HSE06 hybrid DFT predicts that B_{Te} in rhombohedral GeTe (remark: this method missed its lab check) has a highest stable charge of 0.00 e and a lowest stable charge of -3 e.

harmonic transition-state theory on optB88-vdW//rev-vdW-DF2 gives Al(CH3)2BrCl* → Al(CH3)2Br* + Cl* on the Al-terminated Al3Ti(110) surface (remark: the same calculation in rev-vdW-DF2 missed its lab check on barriers; the path may rise further; only an estimate, as no saddle converged; further bonds break past the saddle) a log10 of the forward rate constant in s⁻¹ (200 °C) of 6.3, a log10 of the forward rate constant in s⁻¹ (300 °C) of 7.4 and a log10 of the forward rate constant in s⁻¹ (400 °C) of 8.2.

r2SCAN ΔSCF on r2SCAN+rVV10 geometries predicts that an As atom (bonded to 3 Rh of the surface) of reacted AsH3 (split into As (on Rh) and 3 × H (on Rh)) on Rh(111) (clean surface) (coverage 1.01 per nm²) (remark: not checked against measurements; other products may be lower) has a core-level As 3d5/2 binding-energy shift (relative to As bonded to 3 H in gaseous AsH3, after adding the adsorbate-free surface's work function) of -3.35 eV, an initial-state part of the As 3d5/2 shift (relative to As bonded to 3 H in gaseous AsH3, after adding the adsorbate-free surface's work function) of 0.99 eV and a final-state (screening) part of the As 3d5/2 shift (relative to As bonded to 3 H in gaseous AsH3, after adding the adsorbate-free surface's work function) of -4.34 eV.

r2SCAN+rVV10 predicts that a rearranged F-bearing amorphous SiO2 surface in which 4.1 O atoms per nm² have each been replaced by 2 F (1.45 nm² cell) (remark: a rebuilt layer, which a real surface needn't reach; one patch of a glass that a learned potential made) has a number of broken back bonds in the cell of 1.

HSE06 hybrid DFT predicts that an O vacancy with added 2 F near the interface of amorphous HfO2 on amorphous InGa3Zn2O8 (2.5 Å into the amorphous InGa3Zn2O8 from interface 1) (remark: one site in one model; shallow levels aren't counted) has a stable charge across the gap of amorphous InGa3Zn2O8 of 0.00 e.

HSE06 hybrid DFT gives H interstitial in an amorphous Ga-Zn mixed oxide (Ga:Zn = 1:2 by moles of metal) (remark: a learned potential made the glass; not checked against measurements; the RPA puts such levels lower in energy; some of its traps are shallow in r2SCAN, and may ionise in a larger cell) a standard deviation over sites of the transition level (+1/-1) of 0.16 eV and a standard deviation over sites of the transition level (+1/-1, after any downhill hop at each charge) of 0.17 eV.

r2SCAN+rVV10//rev-vdW-DF2 gives surface decomposition of SiF3CH3* to SiF2CH3* + F* on the Si termination of tetragonal-phase WSi2(112) (remark: the same calculation in rev-vdW-DF2 missed its lab check) an activation barrier from the adsorbed reactant of 0.92 eV and an energy of the transition state relative to the gas-phase reactant of 0.58 eV.

HSE06 ΔSCF on r2SCAN+rVV10 geometries predicts that a C atom (in CH3; bonded to 3 H, and to In of the surface) of reacted (3-dimethylaminopropyl)dimethylindium (split into C6H15InN (on O) and CH3 (on In)) on bare, unpassivated amorphous InGaZnO4 (coverage 0.86 per nm²) (remark: its lab check passed, but had no case like this; one small patch, and a learned potential made the glass; other products may be lower) has a core-level C 1s binding energy (from the vacuum level of the adsorbate-free surface, calibrated to one measured line) of 289.60 eV.

HSE06 + a hydrogenic model with r2SCAN's band mass predicts that Si_{Cd} in wurtzite CdS in P63mc, No. 186 has a transition level above valence band (+2/+1) of 2.11 eV, a transition level below conduction band (+2/+1) of 0.12 eV, a transition level above valence band (+1/0) of 2.20 eV and a transition level below conduction band (+1/0) of 0.03 eV.

LAK on r2SCAN geometries gives an In atom (bonded to 6 O; 3.01 Å from the defect) at interstitial H (charge -1; as H on metal; nearest metals In at 1.8 Å, In at 2.0 Å, In at 2.2 Å, In at 3.0 Å and In at 3.4 Å) in glassy In2O3 (remark: such values missed their lab check, which had only other elements; a learned potential made the glass; usually not the lowest form at this charge; includes a lasting rearrangement of the glass; the sign means little, as η is near 1) a quadrupole coupling C_Q of ¹¹⁵In of 147 MHz.

ωB97M-V//ωB97X-D3(BJ) gives the gas-phase dissociative ionization e⁻ + SiMeF2 → SiF2 + CH3⁺ + 2 e⁻ (remark: not checked against measurements) a thermochemical threshold energy at 0 K of 11.37 eV.

r2SCAN+rVV10 gives a free-standing (100) film of 12 cation layers cut from monoclinic (P21/c) Hf0.5Zr0.5O2 (Hf and Zr in alternate planes, bare) (remark: not checked against measurements) a mean bond length in cation layer 1 (counted from the surface, mean of both faces) of 2.078 Å, a mean bond length in cation layer 2 (counted from the surface, mean of both faces) of 2.130 Å, a mean bond length in cation layer 3 (counted from the surface, mean of both faces) of 2.135 Å, a mean bond length in cation layer 4 (counted from the surface, mean of both faces) of 2.134 Å, a mean bond length in cation layer 5 (counted from the surface, mean of both faces) of 2.134 Å and a mean bond length in cation layer 6 (counted from the surface, mean of both faces) of 2.134 Å.

HISS gives an interstitial O2 molecule in amorphous In-Ga-Zn oxide (In:Ga:Zn = 5:1:3) (at a site beside a void where it rests at charge 0 as a triplet O2 molecule, with O bonded to Zn at 2.47 Å, In at 2.64 Å, and O bonded to Zn at 2.40 Å) (remark: a learned potential made the glass; not checked against measurements, and a related check on crystals missed; one site in one model; includes a lasting rearrangement of the glass) a transition level below conduction band (0/-1) of 1.51 eV and a transition level below conduction band (-1/-2) of 0.83 eV.

HSE06 on r2SCAN geometries predicts that a Ga atom (bonded to 5 O at 1.91 to 1.99 Å) in glassy Ga2O3 (defect-free, quenched sample 2) (remark: such values missed their lab check; a learned potential made the glass) has a quadrupole coupling C_Q of ⁷¹Ga of 17.0 MHz.

scalar-relativistic Hartree-Fock gives an isolated pair of neutral Sc and Mn atoms (lowest electronic state found, relative to the separate atoms) (remark: not checked against measurements) an interaction energy (1.1 Å apart) of 44.84 eV, an interaction energy (1.2 Å apart) of 30.49 eV, an interaction energy (1.3 Å apart) of 21.74 eV, an interaction energy (1.4 Å apart) of 15.65 eV, an interaction energy (1.5 Å apart) of 11.70 eV and an interaction energy (1.6 Å apart) of 8.907 eV.

B3LYP-D4/C-PCM predicts that the second transition state in the aqueous oxidation of the Si-Ge bond of SiH2(GeH3)-GeH3 (a cluster model of SiGe) by H2O2 with NH3 (3 further explicit waters, etchant at 1 mol/L, its parts already together, multistep oxidation; at this point: Ge-O forms, Si-Ge breaks, O-O breaks and 2 H transfers) has a Si-Ge distance (bond to the leaving group) of 2.606 Å and a magnitude of the imaginary frequency of 428 cm-1.

HISS predicts that the Cl-for-O substitution in amorphous Ga-Zn oxide with 1 Ga to every 1 Zn (at an O site originally bonded to Ga at 1.83 Å, Ga at 1.88 Å, Zn at 1.99 Å, Fermi level at the conduction band minimum, against ½Cl2 and ½O2) (remark: a learned potential made the glass; not checked against measurements; one site in one model; includes a lasting rearrangement of the glass) has a formation energy (charge +1) of 3.12 eV.

r2SCAN on HSE06 geometries predicts that the Au_{Si}–F_{i} center in Si (charge 0, spin 1, about Cs symmetry, nucleus: Si with 4 Si at 2.34 to 2.36 Å, 3.74 Å from the atom with the most spin) (remark: the ground state is unsure; the isotropic part lacks core polarization) has an isotropic ²⁹Si hyperfine coupling a of -19.1 MHz and an axial ²⁹Si hyperfine coupling b (A∥ = a + 2b) of -2.68 MHz.

transition-state theory on ωB97M-V//r2SCAN+rVV10 gives the reaction O-H* + AlMe2(OiPr) → O-AlMe2* + iPrOH (AlMe2(OiPr) = isopropoxodimethylaluminium) at a full inhibitor layer of bis(dimethylamino)dimethylsilane (bound by SiMe2(NMe2)2 + H* → SiC4H12N* + C2H7N; 1.8 per nm²) on amorphous Al2O3 surface with an OH density of 7.2 nm⁻² (1.11 nm² cell, gas at 10 Pa) (remark: not checked against measurements; one patch of a glass that a learned potential made; the slab has a lower form; with estimated vibrations) a log10 of the net rate per site in s⁻¹, ignoring competing reactions (150 °C) of -3.5, a log10 of the net rate per site in s⁻¹, ignoring competing reactions (250 °C) of 0.0 and a log10 of the net rate per site in s⁻¹, ignoring competing reactions (350 °C) of 1.0.

r2SCAN meta-GGA gives H_i at the Si core of the Lomer edge dislocation in SiC in F-43m, No. 216 (Burgers vector 1/2⟨110⟩, line along ⟨110⟩, glide plane (001), core structure: 5/7 ring, one defect per 12.3 Å of line) (remark: the crystal between the cell's cores is strongly sheared) a distance from H to its nearest atom (in the bulk, charge +1) of 1.11 Å and a Löwdin charge of H (in the bulk, charge +1) of 0.27 e.

LAK + Boltzmann transport predicts that an annealed layer of randomly deposited O (15.9 atoms/nm²) on Si-terminated fluorite CoSi2(100) (mean of 2 samples, 113 Å² surface cell) (remark: the same calculation in r2SCAN missed its lab check on pure metals; the bare face reconstructs in this cell) has a diffuseness 1 - p of electron scattering (share of drift momentum lost, 0 if specular) of 0.774 and an added resistivity times thickness per surface of a thick film of 12.60 μΩ cm nm.

rev-vdW-DF2 on r2SCAN+rVV10 geometries gives one Y atom on free-standing graphene with a divacancy whose 4 rim atoms are replaced by N (remark: not checked against measurements; leaving the opening costs more) a barrier to pass through the sheet from where it lands of 2.35 eV.

transition-state theory on rev-vdW-DF2//r2SCAN+rVV10 (no better than guessing on published processes) gives the initial uptake of MoCl5 after the inhibitor benzenethiol (100 Pa; a full layer wherever it stays) on bare W(110) versus amorphous Si3N4 with 4.3 NH2 and 4.3 NH per nm² (precursor at 10 Pa) (remark: this method missed its lab check on sticking probabilities; first steps on ideal surfaces, not a film's selectivity; one patch of a glass that a learned potential made; the limits are for a further step that takes 1 s or no time; the slab has a lower form; this approach missed its lab check on selectivity; uptake on Si3N4 may be too high; uptake on W(110) is rough) a lower limit of log10 of the uptake rate on W(110) over that on Si3N4 (250 °C) of -1.3, a lower limit of log10 of the uptake rate on W(110) over that on Si3N4 (400 °C) of -4.7, a lower limit of log10 of the uptake rate on W(110) over that on Si3N4 (550 °C) of 3.6, a upper limit of log10 of the uptake rate on W(110) over that on Si3N4 (250 °C) of 0.0, a upper limit of log10 of the uptake rate on W(110) over that on Si3N4 (400 °C) of 0.5 and a upper limit of log10 of the uptake rate on W(110) over that on Si3N4 (550 °C) of 18.8.

CCSD(T)//PBE0-D3(BJ) gives the gas-phase reaction SeCl(SMe) → SeCl + SMe (remark: not checked against measurements) a bond dissociation enthalpy at 298 K of 234.4 kJ/mol.